Computed values

AgAu2Y3CdMg2 (space group Amm2) / r2SCAN / incompressibility 76 GPa
Sc4Te3Se (space group C2/m) / PET-MAD-S 1.6 (machine-learned potential) / incompressibility 69 GPa
AlCu3Ca2 (space group P63/mmc) / PET-MAD-S 1.6 (machine-learned potential) / incompressibility 58 GPa
Fe2Y3B2N3 (space group I4/mmm) / PBEsol / incompressibility 198 GPa
Sc3SiTe2 (space group C2/m) / PET-OMat-S (machine-learned potential) / incompressibility 65 GPa
Mg5SrS6 (space group C2/m) / PET-OMAD-S (machine-learned potential) / incompressibility 68 GPa
Al5PdRh4 (space group P4/mmm) / SevenNet-0 (machine-learned potential) / incompressibility 192 GPa
Ga3InSr2S8 (space group P222) / PET-MAD-S 1.6 (machine-learned potential) / incompressibility 38 GPa
RbCsSe (space group P4/nmm) / PBEsol / incompressibility 15 GPa
AlIrMn2 (space group F-43m) / PBEsol (remark: doubtful) / incompressibility 209 GPa
Pb2MgS3 (space group P-3m1) / PBEsol / incompressibility 65 GPa
ZnNi6Hf (space group P-6m2) / HSE06 (remark: doubtful) / incompressibility 165 GPa
Hg2MgSe2S (space group P1) / r2SCAN / incompressibility 52 GPa
K3LaBr6 (space group R-3) / PBEsol / incompressibility 13 GPa
In5AlRb4 (space group I4mm) / MACE-MPA-0 (machine-learned potential) / incompressibility 14 GPa
AlSiO3 (space group P-31m) / PBEsol / incompressibility 158 GPa
ZrTi7Au2Ag2 (space group I4mm) / PET-OMat-S (machine-learned potential) / incompressibility 113 GPa
BaAu3Ge (space group P4/nmm) / SevenNet-0 (machine-learned potential) (remark: doubtful: it relaxed to a cell whose proportions differ from the given one's by over 8%) / incompressibility 55 GPa
Cd2Zn2Pd4Pt3NiSc4 (space group Fmm2) / MACE-MPA-0 (machine-learned potential) / incompressibility 127 GPa
InBNP (space group Cm) / PET-MAD-S 1.6 (machine-learned potential) / incompressibility 88 GPa
Au3Lu (space group Pmmn) / HSE06 / incompressibility 117 GPa
NbTaSi (space group Fmmm) / PBEsol / incompressibility 215 GPa
Au3Zn (space group P-6m2) / PBEsol / incompressibility 156 GPa
Hf4Ca3SrSb8 (space group R-3m) / PET-OMat-S (machine-learned potential) / incompressibility 56 GPa